r²SCAN predicts that Ba5Ga2Ge (space group I4/mcm, No. 140) has a Ba 5p orbital occupancy per atom of 6.0, a mean energy of the filled barium 5p states measured from the Fermi level of -14.27 eV, a Ga 4s orbital occupancy per atom of 1.5, a mean energy of the filled gallium 4s states measured from the Fermi level of -5.65 eV, a Ga 4p orbital occupancy per atom of 3.1 and a mean energy of the filled gallium 4p states measured from the Fermi level of -1.18 eV.
r²SCAN predicts that SrIr2Al10 (space group Cmcm) has an Ir 5d orbital occupancy per atom of 8.2, a mean energy of the filled iridium 5d states measured from the Fermi level of -3.91 eV, an Al 3p orbital occupancy per atom of 2.2 and a mean energy of the filled aluminum 3p states measured from the Fermi level of -4.31 eV.
r²SCAN gives Y4CO2N (space group I4/mmm) an Y 4d orbital occupancy per atom of 1.6, a mean energy of the filled yttrium 4d states measured from the Fermi level of -3.74 eV, a C 2p orbital occupancy per atom of 3.4, a mean energy of the filled carbon 2p states measured from the Fermi level of -2.22 eV, an O 2p orbital occupancy per atom of 4.9 and a mean energy of the filled oxygen 2p states measured from the Fermi level of -6.08 eV.
r²SCAN gives Ru3Ir (space group P63/mmc, No. 194) a Ru 4d orbital occupancy per atom of 7.1, a mean energy of the filled ruthenium 4d states measured from the Fermi level of -3.43 eV, an Ir 5d orbital occupancy per atom of 7.8 and a mean energy of the filled iridium 5d states measured from the Fermi level of -4.06 eV.
r²SCAN gives La3Ru (space group Pnma, No. 62) a La 5d orbital occupancy per atom of 2.2, a mean energy of the filled lanthanum 5d states measured from the Fermi level of -1.47 eV, a La 4f orbital occupancy per atom of 0.2, a mean energy of the filled lanthanum 4f states measured from the Fermi level of -1.55 eV, a Ru 4d orbital occupancy per atom of 7.3 and a mean energy of the filled ruthenium 4d states measured from the Fermi level of -2.16 eV.
r²SCAN gives Ba3Gd2O5Br2 (space group I4/mmm) a Ba 5p orbital occupancy per atom of 5.9, a normalized first moment of the occupied Ba 5p projected density of states about the VBM of -11.64 eV, a Gd 5d orbital occupancy per atom of 1.4, a normalized first moment of the occupied Gd 5d projected density of states about the VBM of -2.10 eV, a Gd 4f orbital occupancy per atom of 7.1 and a normalized first moment of the occupied Gd 4f projected density of states about the VBM of -1.81 eV.
r²SCAN predicts that FeNi3Pd12 (space group P4/mmm, No. 123) has a Fe 3d orbital occupancy per atom of 6.3, a mean energy of the filled iron 3d states measured from the Fermi level of -4.02 eV, a Ni 3d orbital occupancy per atom of 8.7, a mean energy of the filled nickel 3d states measured from the Fermi level of -1.88 eV, a Pd 4d orbital occupancy per atom of 9.3 and a mean energy of the filled palladium 4d states measured from the Fermi level of -2.92 eV.
r2SCAN+U predicts that Sr4CoHfO8 (space group Cmmm, No. 65) has a Co 3d orbital occupancy per atom of 6.9, a normalized first moment of the occupied Co 3d projected density of states about the VBM of -3.50 eV, a Hf 5d orbital occupancy per atom of 1.9, a normalized first moment of the occupied Hf 5d projected density of states about the VBM of -2.93 eV, an O 2p orbital occupancy per atom of 5.1 and a normalized first moment of the occupied O 2p projected density of states about the VBM of -1.72 eV.
r2SCAN+rVV10 gives Ag3SbSe2S2 (space group C2, No. 5) an Ag 4d orbital occupancy per atom of 9.8, a normalized first moment of the occupied Ag 4d projected density of states about the VBM of -3.44 eV, a Sb 5s orbital occupancy per atom of 1.5, a normalized first moment of the occupied Sb 5s projected density of states about the VBM of -10.75 eV, a Sb 5p orbital occupancy per atom of 2.5 and a Se 4p orbital occupancy per atom of 4.6.
r²SCAN predicts that NaRhBi (space group P4/nmm) has a Rh 4d orbital occupancy per atom of 8.5, a mean energy of the filled rhodium 4d states measured from the Fermi level of -2.60 eV, a Bi 6s orbital occupancy per atom of 1.7, a mean energy of the filled bismuth 6s states measured from the Fermi level of -11.63 eV, a Bi 6p orbital occupancy per atom of 3.6 and a mean energy of the filled bismuth 6p states measured from the Fermi level of -3.35 eV.
r²SCAN gives In2TiTa2S6 (space group C2/m, No. 12) a S 3p orbital occupancy per atom of 4.5 and a mean energy of the filled sulfur 3p states measured from the Fermi level of -4.02 eV.
r2SCAN+U gives Ni15O16 (space group R-3m) a Ni 3d orbital occupancy per atom of 8.2, a mean energy of the filled nickel 3d states measured from the Fermi level of -3.16 eV, an O 2p orbital occupancy per atom of 5.2 and a mean energy of the filled oxygen 2p states measured from the Fermi level of -3.68 eV.
r²SCAN predicts that La5Al2Sn2 (space group Cmce) has a Sn 5s orbital occupancy per atom of 1.4, a mean energy of the filled tin 5s states measured from the Fermi level of -6.65 eV, a Sn 5p orbital occupancy per atom of 3.0 and a mean energy of the filled tin 5p states measured from the Fermi level of -1.25 eV.
r2SCAN+rVV10 predicts that C16H20Fe4MoN4O20 (space group I-42m, No. 121) has a N 2p orbital occupancy per atom of 3.7, a normalized first moment of the occupied N 2p projected density of states about the VBM of -6.50 eV, a H 1s orbital occupancy per atom of 0.6, a normalized first moment of the occupied H 1s projected density of states about the VBM of -7.11 eV, a Fe 3d orbital occupancy per atom of 5.9 and a normalized first moment of the occupied Fe 3d projected density of states about the VBM of -4.44 eV.
r2SCAN+rVV10 predicts that MgMnSe2 (space group Pna21, No. 33) has a Mn 3d orbital occupancy per atom of 5.3, a normalized first moment of the occupied Mn 3d projected density of states about the VBM of -2.12 eV, a Se 4p orbital occupancy per atom of 5.3 and a normalized first moment of the occupied Se 4p projected density of states about the VBM of -2.07 eV.
r2SCAN+rVV10 predicts that C16H10Fe4O12S4 (space group P-1, No. 2) has an O 2p orbital occupancy per atom of 4.4, a normalized first moment of the occupied O 2p projected density of states about the VBM of -6.32 eV, a S 3p orbital occupancy per atom of 4.1 and a normalized first moment of the occupied S 3p projected density of states about the VBM of -3.00 eV.
r²SCAN predicts that InRhTeO6 (space group P-31c) has an In 5s orbital occupancy per atom of 0.5, a normalized first moment of the occupied In 5s projected density of states about the VBM of -6.67 eV, an In 5p orbital occupancy per atom of 0.7, a normalized first moment of the occupied In 5p projected density of states about the VBM of -5.30 eV, a Rh 4d orbital occupancy per atom of 7.3 and a normalized first moment of the occupied Rh 4d projected density of states about the VBM of -2.19 eV.
r2SCAN+rVV10 gives C16H11Cl3O5 (space group P-1) a C 2p orbital occupancy per atom of 2.6, a normalized first moment of the occupied C 2p projected density of states about the VBM of -5.11 eV, a H 1s orbital occupancy per atom of 0.6, a normalized first moment of the occupied H 1s projected density of states about the VBM of -6.02 eV, an O 2p orbital occupancy per atom of 4.6 and a normalized first moment of the occupied O 2p projected density of states about the VBM of -4.46 eV.
r²SCAN predicts that Ce3InS6 (space group P21212, No. 18) has a S 3p orbital occupancy per atom of 4.6 and a normalized first moment of the occupied S 3p projected density of states about the VBM of -3.17 eV.
r²SCAN predicts that MgBeO2 (space group Pna21, No. 33) has an O 2p orbital occupancy per atom of 5.2 and a normalized first moment of the occupied O 2p projected density of states about the VBM of -1.90 eV.
r²SCAN gives LaGa (space group P212121) a Ga 4p orbital occupancy per atom of 2.1 and a mean energy of the filled gallium 4p states measured from the Fermi level of -1.90 eV.
r2SCAN+U gives FeCr(PO4)2 (space group R3) a Fe 3d orbital occupancy per atom of 5.6, a normalized first moment of the occupied Fe 3d projected density of states about the VBM of -6.09 eV, a Cr 3d orbital occupancy per atom of 4.0, a normalized first moment of the occupied Cr 3d projected density of states about the VBM of -2.79 eV, a P 3p orbital occupancy per atom of 1.0 and a normalized first moment of the occupied P 3p projected density of states about the VBM of -5.83 eV.
r²SCAN predicts that Zr4Ni3Pt (space group Pmm2) has a Zr 4d orbital occupancy per atom of 3.1, a mean energy of the filled zirconium 4d states measured from the Fermi level of -2.33 eV, a Ni 3d orbital occupancy per atom of 8.8, a mean energy of the filled nickel 3d states measured from the Fermi level of -2.31 eV, a Pt 5d orbital occupancy per atom of 8.8 and a mean energy of the filled platinum 5d states measured from the Fermi level of -4.42 eV.
r2SCAN+rVV10 predicts that HgSc2Se4 (space group Fd-3m, No. 227) has a Hg 5d orbital occupancy per atom of 9.9, a normalized first moment of the occupied Hg 5d projected density of states about the VBM of -6.67 eV, a Sc 3d orbital occupancy per atom of 1.6, a Se 4p orbital occupancy per atom of 4.8 and a normalized first moment of the occupied Se 4p projected density of states about the VBM of -2.27 eV.
r2SCAN+U predicts that CaBi4Cu3O12 (space group Im-3, No. 204) has a Bi 6s orbital occupancy per atom of 1.4, a mean energy of the filled bismuth 6s states measured from the Fermi level of -9.14 eV, a Bi 6p orbital occupancy per atom of 1.2, a mean energy of the filled bismuth 6p states measured from the Fermi level of -5.28 eV, a Cu 3d orbital occupancy per atom of 9.2 and a mean energy of the filled copper 3d states measured from the Fermi level of -4.38 eV.
r2SCAN+rVV10 gives K2AgGeBr6 (space group P21/c, No. 14) a Ge 4p orbital occupancy per atom of 1.8, a Br 4p orbital occupancy per atom of 5.5 and a mean energy of the filled bromine 4p states measured from the Fermi level of -2.63 eV.
r²SCAN predicts that Li5NIBr (space group Imm2, No. 44) has a N 2p orbital occupancy per atom of 5.0, a normalized first moment of the occupied N 2p projected density of states about the VBM of -0.24 eV, an I 5p orbital occupancy per atom of 5.6, a normalized first moment of the occupied I 5p projected density of states about the VBM of -3.15 eV, a Br 4p orbital occupancy per atom of 5.7 and a normalized first moment of the occupied Br 4p projected density of states about the VBM of -3.59 eV.
r2SCAN+U gives MnFeTi(PO4)3 (space group R3c, No. 161) a Mn 3d orbital occupancy per atom of 5.1, a normalized first moment of the occupied Mn 3d projected density of states about the VBM of -1.89 eV, a Fe 3d orbital occupancy per atom of 5.6, a normalized first moment of the occupied Fe 3d projected density of states about the VBM of -5.84 eV, a Ti 3d orbital occupancy per atom of 1.9 and a normalized first moment of the occupied Ti 3d projected density of states about the VBM of -4.41 eV.
r²SCAN predicts that La2MgRh4Sb3 (space group P-4m2, No. 115) has a La 5d orbital occupancy per atom of 2.2, a mean energy of the filled lanthanum 5d states measured from the Fermi level of -2.50 eV, a La 4f orbital occupancy per atom of 0.2, a mean energy of the filled lanthanum 4f states measured from the Fermi level of -1.81 eV, a Rh 4d orbital occupancy per atom of 8.5 and a mean energy of the filled rhodium 4d states measured from the Fermi level of -2.58 eV.
r2SCAN+rVV10 gives TlHgUCl6 (space group P-31c, No. 163) a Tl 6s orbital occupancy per atom of 2.0, a normalized first moment of the occupied Tl 6s projected density of states about the VBM of -4.32 eV, a Tl 6p orbital occupancy per atom of 0.6, a Hg 5d orbital occupancy per atom of 10, a normalized first moment of the occupied Hg 5d projected density of states about the VBM of -4.29 eV and a U 6d orbital occupancy per atom of 2.4.
r²SCAN predicts that Ti3V3Pd2 (space group R32, No. 155) has a Ti 3d orbital occupancy per atom of 2.9, a mean energy of the filled titanium 3d states measured from the Fermi level of -1.58 eV, a V 3d orbital occupancy per atom of 3.9, a mean energy of the filled vanadium 3d states measured from the Fermi level of -1.41 eV, a Pd 4d orbital occupancy per atom of 9.1 and a mean energy of the filled palladium 4d states measured from the Fermi level of -4.09 eV.
r²SCAN predicts that Sr3ZnSn3 (space group C2/m, No. 12) has a Zn 3d orbital occupancy per atom of 10, a mean energy of the filled zinc 3d states measured from the Fermi level of -7.77 eV, a Sn 5s orbital occupancy per atom of 1.6, a mean energy of the filled tin 5s states measured from the Fermi level of -7.56 eV, a Sn 5p orbital occupancy per atom of 3.7 and a mean energy of the filled tin 5p states measured from the Fermi level of -2.26 eV.